Calculations on Ga3AlPAs3 (space group Pmm2, No. 25) (+1.5% (001) biaxial strain) with r2SCAN meta-GGA (remark: doubtful) yield an average electronic part of the relative permittivity of 10.30 and a mean long-wavelength refractive index of 3.210.
With r2SCAN meta-GGA, we obtain for wurtz-stannite Ag2ZnSiS4 an average electronic part of the relative permittivity of 5.812 and a mean long-wavelength refractive index of 2.411.
With DFT (PBEsol), we obtain for Cs3KAg2As2 (space group Pm, No. 6) (remark: doubtful) an average electronic part of the relative permittivity of 7.293 and a mean long-wavelength refractive index of 2.701.
With r2SCAN meta-GGA, we obtain for Mg4S3O5 (space group R3, No. 146) an average electronic part of the relative permittivity of 4.157, a mean long-wavelength refractive index of 2.039 and an optical birefringence (extraordinary minus ordinary) of 0.014.
With r2SCAN+D3(BJ)-ATM, we obtain for BeCdSe2 (space group Pmn2_1, No. 31) an average electronic part of the relative permittivity of 6.156 and a mean long-wavelength refractive index of 2.481.
Calculations on Mg2ZnCdSe4 (space group Cm, No. 8) (+3% biaxial strain parallel to (010), zero out-of-plane strain) with DFT (PBEsol) (remark: doubtful) yield an average electronic part of the relative permittivity of 6.059 and a mean long-wavelength refractive index of 2.462.
Calculations on Ba2Sr4Se3Te3 (space group C2/m) with DFT (PBEsol) yield an average electronic part of the relative permittivity of 5.924 and a mean long-wavelength refractive index of 2.434.
With r2SCAN meta-GGA, we obtain for silica (space group I-4, No. 82) an average electronic part of the relative permittivity of 2.064, a mean long-wavelength refractive index of 1.437 and an optical birefringence (extraordinary minus ordinary) of 0.002. Experiment gives SiO2 (phase not stated) an electronic permittivity of 2.3 (from n squared) and a size of the birefringence of 0.009. Experiment gives SiO2 (quartz, P3121) a refractive index of 1.553 (at 589.3 nm, 293 K).
With DFT (PBEsol), we obtain for CaCd2ZnTe4 (space group I-4) (remark: doubtful) an average electronic part of the relative permittivity of 7.448, a mean κ_lat (T = 300 K) of 1.224 W/(m·K), an in-plane (⊥ c) lattice thermal conductivity at 300 K of 1.331 W/(m·K), a κph ∥ c at 300 K of 1.009 W/(m·K), a direction-averaged lattice contribution to the thermal conductivity at 300 K with every element isotopically pure of 1.232 W/(m·K) and a mean long-wavelength refractive index of 2.729.
With r2SCAN meta-GGA, we obtain for Be2Sn2P3As (space group C2) (+2.4% biaxial strain in the (001) plane) (remark: doubtful) an average electronic part of the relative permittivity of 10.37 and a mean long-wavelength refractive index of 3.220.
Calculations on Ga2SiO5 (space group Pnnm, No. 58) with r2SCAN meta-GGA yield an average electronic part of the relative permittivity of 3.041 and a mean long-wavelength refractive index of 1.744.
With DFT (PBEsol), we obtain for Li4CuNBrCl (space group Imm2, No. 44) (-0.5% (010) biaxial strain) (remark: doubtful) an average electronic part of the relative permittivity of 4.733 and a mean long-wavelength refractive index of 2.176.
With SOGGA11, we obtain for Ba2SrW2O9 (space group R-3m, No. 166) an average electronic part of the relative permittivity of 4.579, a mean long-wavelength refractive index of 2.140 and an optical birefringence (extraordinary minus ordinary) of -0.139.
With DFT (PBEsol), we obtain for Na5H4Cl (space group Immm, No. 71) an average electronic part of the relative permittivity of 3.065, a mean long-wavelength refractive index of 1.751 and a lowest zone-center optical phonon frequency (negative if imaginary) of 32.89 cm⁻¹.
With r2SCAN+D3(BJ)-ATM, we obtain for ZnSiPSb (space group Cc, No. 9) (+0.75% (001) biaxial strain) (remark: doubtful) an average electronic part of the relative permittivity of 12.27 and a mean long-wavelength refractive index of 3.502.
With DFT (PBEsol), we obtain for zirconium dioxide (space group P4_2/nmc, No. 137) an average electronic part of the relative permittivity of 5.588, a mean long-wavelength refractive index of 2.364 and an optical birefringence (extraordinary minus ordinary) of -0.130. Measurements on it find an electronic permittivity of 4.9 (tetragonal, average over directions). Measurements on ZrO2 (baddeleyite, P21/c) find a size of the birefringence of 0.07 (greatest minus least index). Measurements on ZrO2 (tetragonal, P42/nmc) find a refractive index of 2.05 (film, visible region, approximate).
With r2SCAN meta-GGA, we obtain for Hf3Si4C7 (space group R3m, No. 160) (same cell size and shape as Ti3Si4C7) (remark: doubtful) an average electronic part of the relative permittivity of 11.06 and a mean long-wavelength refractive index of 3.326.
Calculations on GaAl3BP5 (space group R3m) (+2% biaxial strain in the (0001) plane) with DFT (PBEsol) (remark: doubtful) yield an average electronic part of the relative permittivity of 9.640 and a mean long-wavelength refractive index of 3.105.
With DFT (PBEsol), we obtain for BeZnSi2P4 (space group I-4, No. 82) (remark: doubtful) an average electronic part of the relative permittivity of 10.35 and a mean long-wavelength refractive index of 3.216.
Calculations on CsLi2F3 (space group I4/mmm, No. 139) with r2SCAN meta-GGA yield an average electronic part of the relative permittivity of 2.293, a mean long-wavelength refractive index of 1.514 and an optical birefringence (extraordinary minus ordinary) of 0.000.
With r2SCAN+D3(BJ), we obtain for CsK2BiF6 (space group R3, No. 146) an average electronic part of the relative permittivity of 2.157, a mean long-wavelength refractive index of 1.469 and an optical birefringence (extraordinary minus ordinary) of -0.021.
With DFT (PBEsol), we obtain for Ba2HgTe2F2 (space group P-4m2) (remark: doubtful) an average electronic part of the relative permittivity of 6.581 and a mean long-wavelength refractive index of 2.565.
With r2SCAN meta-GGA, we obtain for CaBiBS4 (space group C2/m, No. 12) an average electronic part of the relative permittivity of 5.627 and a mean long-wavelength refractive index of 2.372.
Calculations on NaLi3Sr2S4 (space group Cm, No. 8) with DFT (PBEsol) yield an average electronic part of the relative permittivity of 4.300 and a mean long-wavelength refractive index of 2.074.
With r2SCAN+D4, we obtain for MgZn5SSe5 (space group Pm) an average electronic part of the relative permittivity of 5.853 and a mean long-wavelength refractive index of 2.419.
With DFT (PBEsol), we obtain for Li2PbGeTe2SSe (space group Cm, No. 8) (remark: doubtful) an average electronic part of the relative permittivity of 11.92 and a mean long-wavelength refractive index of 3.453.
Calculations on Mg4GeTe3S2 (space group Cm, No. 8) (same cell size and shape as Mg4GeSe3S2) with DFT (PBEsol) (remark: doubtful) yield an average electronic part of the relative permittivity of 18.80 and a mean long-wavelength refractive index of 4.336.
Calculations on Zn5Tl2S8 (space group I-4m2, No. 119) with DFT (PBEsol) (remark: doubtful) yield an average electronic part of the relative permittivity of 7.868, a mean κ_lat (T = 300 K) of 5.441 W/(m·K), an in-plane (⊥ c) lattice thermal conductivity at 300 K of 5.167 W/(m·K), a κph ∥ c at 300 K of 5.988 W/(m·K), a direction-averaged lattice contribution to the thermal conductivity at 300 K with every element isotopically pure of 5.549 W/(m·K) and a mean long-wavelength refractive index of 2.805.
With DFT (PBEsol), we obtain for LaBiSc2O6 (space group Imm2, No. 44) an average electronic part of the relative permittivity of 5.943 and a mean long-wavelength refractive index of 2.438.
With r2SCAN meta-GGA, we obtain for barium fluorosilicate (space group Fm-3m, No. 225) an average electronic part of the relative permittivity of 1.747, a mean long-wavelength refractive index of 1.322 and an optical birefringence (extraordinary minus ordinary) of 0.000.
With DFT (PBEsol), we obtain for MgCd2HgS4 (space group Pm, No. 6) (uniaxial strain ∥ [001]: -1.2%) (remark: doubtful) an average electronic part of the relative permittivity of 6.285 and a mean long-wavelength refractive index of 2.507.
With r2SCAN meta-GGA, we obtain for lead metasilicate (space group Pm-3m, No. 221) (-1.5% (001) biaxial strain) an average electronic part of the relative permittivity of 5.442, a mean long-wavelength refractive index of 2.333 and an optical birefringence (extraordinary minus ordinary) of -0.012. As measured, unstrained PbSiO3 (alamosite, P2/c) has a size of the birefringence of 0.021 (single crystal, at 589 nm). As measured, unstrained PbSiO3 (monoclinic) has a refractive index of 1.961 (at 589 nm, single value).